Simulation summary

Experiment gives unstrained Cr2B (tetragonal, I4/mcm) a band gap of 0 eV (metallic, no gap). When Cr2B (space group I4/mcm, no. 140) (+1% axial strain in the [001] direction) is calculated with DFT-HSE06, the calculated energy band gap is 0.00 eV.

When Y5Cu4Ga (space group P4/mmm, no. 123) is calculated with DFT-PBEsol, the calculated energy band gap is 0.00 eV.

When CdHgSe2 (space group P4/mmm) (at 1 GPa) is calculated with DFT-HSE06, the calculated energy band gap is 0.00 eV.

Measurements on NpN (Fm-3m) find a band gap of 0 eV (NaCl type, metallic, no gap). When NpN (space group Fm-3m) is calculated with DFT-r2SCAN, the calculated energy band gap is 0.00 eV.

When CSe2 (space group R-3c) (at 1 GPa) is calculated with HSEsol, the calculated energy band gap is 2.78 eV.

We ran HSEsol on Fr3HCl2 (space group P-3m1, no. 164) and found that its calculated energy band gap is 3.54 eV.

When NaAuO2 (space group C2/m, no. 12) is calculated with DFT-HSE06, the calculated energy band gap is 2.97 eV.

When HgGeTe (space group C2/m, no. 12) (external pressure of 1.5 GPa) is calculated with DFT-HSE06, the calculated energy band gap is 0.00 eV.